V_O+2H complex in a-InZnO (In:Zn = 1:2); HSE06 (relaxed in HSE06) (remark: a learned potential made the glass; not checked against measurements; the RPA puts such levels lower in energy); site-to-site variation (standard deviation) of the +2/0 defect level: 0.17 eV; site-to-site variation (standard deviation) of the +2/0 level, after any energetically favorable hop at each charge: 0.18 eV
a-InGaZnO (In:Ga:Zn = 2:1:2), O vacancy (charge +1; the missing O was bonded to 1 In, 1 Ga and 1 Zn; nearest metals Ga at 1.7 Å, Zn at 1.9 Å, In at 2.1 Å, Zn at 3.3 Å and In at 3.4 Å); DFT-r2SCAN (remark: not checked against measurements; a learned potential made the glass; this form is never the stable one in HSE06); overall ESR hyperfine broadening from In, Ga and H nuclei (standard deviation σ): 60.7 mT; standard deviation σ of the entire In, Ga and H hyperfine pattern in ESR after removing the nucleus with the largest contribution: 28.9 mT; fractional spin participation ratio in a supercell of approximately 160 atoms: 0.083
reaction Rh(acac)3* → Rh(acac)2* + acac* on Rh(111) precovered with 3.8 NH per nm², 1.57 nm² cell, acac: acetylacetonate; r2SCAN+rVV10//rev-vdW-DF2 (remark: the same calculation in rev-vdW-DF2 missed its lab check on clean surfaces' barriers; the energy of spin polarization is rev-vdW-DF2's; only an estimate, as no saddle converged; the slab's lower magnetic state isn't used; the clean surface's value is doubtful); change in transition-state energy from the clean surface, with both energies relative to the gas: 1.56 eV
indium zinc oxide (amorphous, 1 In per 3 Zn), O atom (neighbours Zn at 1.92 Å (which has 3 O), Zn at 2.05 Å (4 O), Zn at 2.06 Å (4 O), In at 2.18 Å (5 O); 2.78 Å from the defect) at an O vacancy (charge +2; the missing O was bonded to 4 Zn; nearest metals Zn at 2.4 Å, Zn at 2.5 Å, Zn at 2.5 Å, Zn at 2.6 Å and Zn at 2.8 Å); DFT-r2SCAN (remark: not checked against measurements; a learned potential made the glass; without the cell's charged background, about 0.2 eV higher per unit of positive charge; with the core hole its sign may differ); initial-state O 1s core-level shift (CLS) from the mean O binding energy in the defect-free film: 0.65 eV; defect-induced initial-state shift in the O 1s binding energy of the same atom: 0.58 eV
amorphous In-Ga-Zn oxide (In:Ga:Zn = 2:3:1), O atom (bonded to 1 In and 2 Ga; 3.67 Å from the defect) at an O vacancy (charge 0; the missing O was bonded to 1 In, 1 Ga and 1 Zn; nearest metals Ga at 1.4 Å, Zn at 2.0 Å, In at 2.0 Å, In at 3.3 Å and Zn at 3.4 Å); DFT-r2SCAN (remark: such values missed their lab check; a learned potential made the glass; the sign means little, as η is near 1); ¹⁷O C_Q: -4.66 MHz; EFG asymmetry parameter η: 0.96
neutral H atom interacting with a neutral Y atom in vacuum, lowest electronic state found, classical scattering by the repulsive part of the potential, by centre-of-mass energy; scalar-relativistic MP2 (remark: not checked against measurements); momentum transfer cross-section σmt at a collision energy of 100 eV: 1.11 Å²; momentum transfer cross-section σmt at a collision energy of 300 eV: 0.492 Å²; momentum transfer cross-section σmt at a collision energy of 1000 eV: 0.161 Å²; momentum transfer cross-section σmt at a collision energy of 3000 eV: 0.0506 Å²
TaNiP2 (Pnma), r2SCAN structure, axes b < a < c; HSE06 + Boltzmann transport with a constant mean free path (remark: not checked against measurements); transverse orbital magnetoresistance Δρ/ρ at Bλ = 100 T nm (averaged over three axes): 1.6 %; transverse orbital magnetoresistance Δρ/ρ at Bλ = 1000 T nm (averaged over three axes): 52 %; ordinary (orbital) longitudinal magnetoresistance averaged over three axes at a field–mean-free-path product of 100 T nm: 0.81 %; ordinary (orbital) longitudinal magnetoresistance averaged over three axes at a field–mean-free-path product of 1000 T nm: 23 %
c-indium oxide, gallium replacing indium (Ga_{In}), charge +1, spin 1/2, on the In site with 6 O at a mean 2.18 Å, about C1 symmetry, nucleus: In with 6 O at 2.11 to 2.34 Å, 2.34 Å from the atom with the most spin; r2SCAN on HSE06 geometries; e²Qq/h of ¹¹⁵In: 180 MHz; spin density integrated over the atom's Voronoi cell: -0.004 electrons
H-terminated Si(001)-(2×1) apart from the reaction site, with one Sn atom in the nearest equivalent top-layer site not bonded to the reaction site, reaction Si2H6(g) → SiH3* + SiH3* (dissociative adsorption) at the two atoms of one dimer (bare Si and bare Si), 2.36 nm² cell; transition-state theory on r2SCAN+rVV10 (remark: this method missed its lab check on barriers); log10(rate/s⁻¹) per free site from the gas at 1 Torr, 400 °C: 1.4; log10(rate/s⁻¹) per free site from the gas at 1 Torr, 600 °C: 1.6; log10(rate/s⁻¹) per free site from the gas at 1 Torr, 800 °C: 1.8; log10(rate/s⁻¹) per free site from the gas at 1 Torr, 1000 °C: 1.9; log10[k(400 °C)/s⁻¹], starting from the adsorbed state: 9.2; log10[k(600 °C)/s⁻¹], starting from the adsorbed state: 10.0
Si3N4 on the polar planes of GaN, N atom (bonded to 2 Si at 1.74 to 1.78 Å and 1 Ga at 1.83 Å; 3.0 Å from the defect's centre; 1.1 Å into the amorphous Si3N4 from the interface at the Ga face (0001) of GaN) at an N vacancy (charge +3; 1.4 Å into the GaN from the interface at the Ga face (0001) of GaN) in a stack; HSE06 ΔSCF (remark: atoms' shifts narrowly missed their lab check; one small model of the interface; includes this model's interface dipole); N 1s XPS peak shift towards higher binding energy from the mean peak position inside defect-free GaN: 1.47 eV
gas-phase dissociative attachment (e + SnCl2(NH2)2 → NH2⁻ + SnCl2(NH2)); CCSD(T)//ωB97X-D3(BJ) (remark: not checked against measurements); 0 K thermochemical limit for the reaction: 2.40 eV
one Hf atom on freestanding single-layer graphene hosting a DV(555-777) defect, where it lands, in a periodic sheet of 70 atoms; r2SCAN+rVV10; work function Φ from the vacuum level on the atom's side: 4.14 eV
lanthanum-doped wurtzite Ga0.75Sc0.25N (2.08% of cation sites), stress-free, one quasi-random Ga35Sc12LaN48 cell; DFT-HSE06 (remark: not checked against measurements); ε11^S (static, ⊥ c): 10.42; static relative permittivity εr along c at constant strain: 12.67
a-InGaZnO (In:Ga:Zn = 3:1:2), O atom (bonded to 4 In; 3.40 Å from the defect) at an O vacancy (charge 0; the missing O was bonded to 3 In; nearest metals In at 1.8 Å, In at 1.8 Å, In at 2.1 Å, Ga at 3.6 Å and Zn at 3.7 Å); LAK on r2SCAN geometries (remark: such values missed their lab check; a learned potential made the glass); ¹⁷O C_Q: 3.21 MHz
the second intermediate in the aqueous cleavage of the Si-O bond of Si(OSiH3)(OH)2-OSiH3 (a cluster model of SiO2) by H2O2 (keeping its O-O bond), 3 further explicit waters, etchant at 1 mol/L, associative path; at this point: adduct; ωB97M-V/SMD//B3LYP-D4; Si-O Wiberg bond order (bond to the leaving group): 0.38; IAO-derived charge of the silicon center: 1.87 e; partial charge on the leaving oxygen from intrinsic atomic orbital analysis: -0.84 e
aqueous cleavage of the Si-O bond of Si(CH3)3-OSi(OH)3 (a cluster model of a silylated oxide or low-k film) by acid hydrolysis with H3O⁺, 3 further explicit waters, etchant at 1 mol/L, direct path with no adduct; r2SCAN-D4/SMD//B3LYP-D4 (remark: this method missed its lab check; the change with temperature is unreliable; probably too high, as the hydronium must stay beside the bond); log10 of the per-bond transition state theory rate in s⁻¹ at 80 °C in 1 M etchant: -3.1; log10 of the per-bond transition state theory rate in s⁻¹ at 160 °C in 1 M etchant: -1.9
CH2C(C)O adsorbed on Ru(10-15); r2SCAN+rVV10//rev-vdW-DF2 (remark: the same calculation in rev-vdW-DF2 missed its lab check); E_form (ref. CH4(g), H2O(g), H2(g)): 2.19 eV
Si substituting for Al at the Σ3 (112)[1-10] symmetric tilt grain boundary in RuAl with the CsCl structure, substituting on the most open Al site, one solute atom per 0.87 nm²; DFT-r2SCAN (remark: not checked against measurements; the host has moments that may be an artifact); solute segregation energy, referenced to a substitutional site in bulk RuAl (negative values favour segregation): 0.26 eV
(100) silicon with a 2×1 dimer reconstruction and every dimer atom singly H-terminated, etch step (*Si)2(*SiH)SiH + F2(g) → (*Si)(*SiH)SiHF + *SiF (F2 breaking the Si-Si back bond; biaxially strained by +2%), 1.23 nm² cell; RPBE//r2SCAN+rVV10 (remark: not checked against measurements); ΔE_rxn from isolated reactants to product: -6.15 eV
amorphous AlN, reaction Al-N + NH3 → Al-NH2 + H-N of one molecule with one Al-N bond, at one 1.86 Å bond picked for a low transition state, with the attacked Al bonded to 4 N, and the leaving N to 4 Al at angles of 86°, 107° and 162° to the bond; r2SCAN on r2SCAN+rVV10 geometries (remark: barely checked against measurements; a learned potential made the glass; other bonds change too; probably about 0.2 eV too low, to judge by coupled cluster on molecules; the search is unsure in glasses with a metal; includes the molecule's move from another atom, where it may react more easily; next to no barrier is left with zero-point energy; the attacked bond doesn't fully break); E_act with respect to the molecule's most favorable state next to the bond: 0.11 eV
an O vacancy holding two H in amorphous InGaZnO4 of low density (5.24 g/cm³), mean over sites; HSE06 + transition-state theory with r2SCAN prefactors (remark: a learned potential made the glass; not checked against measurements); common logarithm of the lowest-barrier rate per second for two H on metal sites combining into H2, q = 0, 100 °C: -4.9; common logarithm of the lowest-barrier rate per second for two H on metal sites combining into H2, q = 0, 250 °C: 0.2; common logarithm of the lowest-barrier rate per second for two H on metal sites combining into H2, q = 0, 400 °C: 3.1
a-InGaZnO (In:Ga:Zn = 4:1:1), In atom (bonded to 5 O at 2.03 to 2.22 Å), defect-free, quenched sample 3; r2SCAN with semicore states (remark: such values missed their lab check, which had only other elements; a learned potential made the glass); ¹¹⁵In NQCC (C_Q): 154 MHz
CH2CHCH2(ads) on Mo(321), 1.11 nm² cell; RPBE//rev-vdW-DF2; integral formation energy per adsorbate at 0.9 nm⁻², CH4(g)/H2(g) references: 2.05 eV; integral formation energy per adsorbate at 1.8 nm⁻², CH4(g)/H2(g) references: 2.06 eV; integral formation energy per adsorbate at 2.7 nm⁻², CH4(g)/H2(g) references: 2.31 eV; integral formation energy per adsorbate at 3.6 nm⁻², CH4(g)/H2(g) references: 2.53 eV; integral formation energy per adsorbate at 4.5 nm⁻², CH4(g)/H2(g) references: 3.03 eV; integral formation energy per adsorbate at 5.4 nm⁻², CH4(g)/H2(g) references: 3.47 eV
otherwise clean germanium(001)-2×1, strained by −3.0% in-plane, reaction BH2* → BH* + H* (decomposition of an adsorbed fragment; the group's H moves to a surface Ge atom that is two bonds from its site, and its B atom bonds to a surface Ge atom that is bonded to its site) at the two atoms of one dimer (Ge-BH2 and Ge-H), 2.41 nm² cell; HSE06-D3(BJ)//r2SCAN+rVV10 (remark: not checked against measurements; the surface rearranged as it relaxed); ΔrE: 0.65 eV